First-principles data

compound, space group, case, method, remark, result
CH2CHCHCH + O → CH2CHCCH + OH reaction with all species adsorbed on Rh(100), -, -, rev-vdW-DF2, -, C-H distance in the transition state (breaking bond) 1.44 Å; H-O distance in the transition state (forming bond) 1.23 Å; magnitude of the transition state's imaginary frequency (rigid slab) 1551 cm-1; net Bader charge on the adsorbate in the transition state -0.92 e; zero-point correction to the forward barrier -0.15 eV
ordered Hf0.5Zr0.5O2, Pc, "C_O–W_Hf center, polar orthorhombic phase, Hf and Zr in alternate (001) planes, charge -2, at a 4-fold site of O, C1 symmetry, local vibrational mode: the only one, mainly a stretch of W-C", HSE06 at r2SCAN's lattice, "its lab check passed, but had no case like this", harmonic wavenumber 953 cm-1